Simulation summary

We ran rev-vdW-DF2 on cyclo-CH(O)CH2CHCHCHCH adsorbed on Mo(110) (remark: this method missed its lab check) and found that its formation energy (against H2O(g), CH4(g) and H2(g)) is 3.51 eV. When a free-standing 0.76 nm diameter [001] nanowire of PtSi in Pnma (18 atoms per repeat, as Pt9Si9) is calculated with DFT-r2SCAN (remark: partly reconstructed from the ideal cut), the mean change in bond length on relaxing from the ideal cut is -1.5 % and the largest distance between nuclei across the wire is 6.5 Å. When a Cl atom (bonded to Sn, and to Si of the surface; one of 2 alike) of intact adsorbed SnCl4 on NiSi(010) (clean surface, Pnma indexing, b = shortest axis) (coverage 0.89 × 10¹⁴ cm⁻²) is calculated with PBEsol ΔSCF on r²SCAN+rVV10 geometries (remark: its lab check passed, but had no case like this; the thin slab distorts; the surface is metastable, as it has a lower form; partly dissociated, with a bond stretched by over 18%; at best metastable, as a reacted form is lower), the core-level Cl 2p3/2 binding energy (from the Fermi level, calibrated to one measured line) is 199.02 eV. We ran scalar-relativistic PBE0 on an isolated pair of neutral K and Xe atoms (lowest electronic state found, relative to the separate atoms) (remark: not checked against measurements) and found that its interaction energy (1.2 Å apart) is 97.29 eV, its interaction energy (1.3 Å apart) is 69.91 eV, its interaction energy (1.4 Å apart) is 51.45 eV, its interaction energy (1.5 Å apart) is 38.00 eV, its interaction energy (1.6 Å apart) is 28.31 eV and its interaction energy (1.8 Å apart) is 15.75 eV. When the reaction SiMe3(NMe2) → C5H14NSi* + H* (by C-H scission; SiMe3(NMe2) = (dimethylamino)trimethylsilane) on bare Ru(10-10) (0.92 nm² cell) is calculated with optB88-vdW//r²SCAN+rVV10 (remark: not checked against measurements; its electronic state is in doubt; r2SCAN+rVV10's magnetism here may be an artefact), the reaction energy (from the separated reactants to the adsorbed products, with the surface annealed) is -2.09 eV. When a Si dangling bond (backed by three C) with added OH near the interface of SiO2 on the polar faces of 4H-SiC (interface 1 (SiO2 on the silicon face, (0001), of 4H-SiC), 0.8 Å into the 4H-SiC) is calculated with DFT-r2SCAN (remark: one site in one model; this method missed its lab check), the O-H bond length (charge state 0) is 0.970 Å, the harmonic O-H stretch wavenumber (charge state 0) is 3605 cm-1, the anharmonic O-H stretch wavenumber (charge state 0) is 3367 cm-1, the harmonic O-D stretch wavenumber (charge state 0) is 2624 cm-1 and the anharmonic O-D stretch wavenumber (charge state 0) is 2499 cm-1. We ran ωB97M-V/SMD//B3LYP-D4 with no outer waters on the formation of trigonal-bipyramidal [ZrF3(OH)2]⁻(aq) from octahedral [ZrF3(OH)2(H2O)]⁻(aq) (both singlets) (H₂O(l) used to balance the equation) (remark: not checked against measurements) and found that its standard Gibbs energy change at 25 °C is 12.5 kJ/mol. We ran r²SCAN+rVV10 on atomic H adsorbed on TiN(111), with a full layer of O in the places of the next N (coverage of 1.08 × 10¹⁴ cm⁻²) (remark: an idealized termination) and found that its deformation energy of the surface is 0.68 eV, its interaction energy of the deformed adsorbate and surface is -3.05 eV, its nonlocal dispersion term of the adsorption energy is -0.03 eV, its zero-point energy change on adsorption is 0.30 eV and its highest harmonic wavenumber of the adsorbate is 3670 cm-1. We ran RPBE-D3//r²SCAN+rVV10 on TiI4 bound to hydroxylated α-Al2O3(0001), areal density of bridging OH 15.3/nm² (0.73 intact molecules per nm²) (remark: not checked against measurements) and found that its adsorption energy (negative if bound) is -1.48 eV. When the gas-phase reaction SiH3(CH2SiMe3) → SiH3 + CH2SiMe3 is calculated with a collision-limit estimate on ωB97M-V//PBE0-D3(BJ) (remark: not checked against measurements), the log10 of an upper bound on the high-pressure rate constant in s⁻¹ (200 °C) is -22.1, the log10 of an upper bound on the high-pressure rate constant in s⁻¹ (300 °C) is -14.9 and the log10 of an upper bound on the high-pressure rate constant in s⁻¹ (400 °C) is -9.8. When the reaction O-H* + MoO2Cl2 → O-MoO2Cl* + HCl at a full inhibitor layer of ethanol (bound by EtOH + OH* → C2H5O* + H2O; 3.4 per nm²), less one molecule per cell, on amorphous WO3 with 4.1 OH per nm² (a model of tungsten's native oxide) (1.46 nm² cell, gas at 10 Pa) is calculated with transition-state theory on HSE06-D3(BJ)//r²SCAN+rVV10 (remark: not checked against measurements; one patch of a glass that a learned potential made; with estimated vibrations), the log10 of the rate constant of desorption of the gaseous product in s⁻¹ (400 °C) is 12.9. When MoO(NH2)Cl2* → MoO(NH)Cl2* + H* on the Mo/N-terminated β-Mo2N(001) surface is calculated with rev-vdW-DF2, the N-H distance in the transition state (breaking bond) is 1.43 Å, the magnitude of the transition state's imaginary frequency (rigid slab) is 1350 cm-1, the net Bader charge on the adsorbate in the transition state is -1.48 e and the zero-point correction to the forward barrier is -0.22 eV.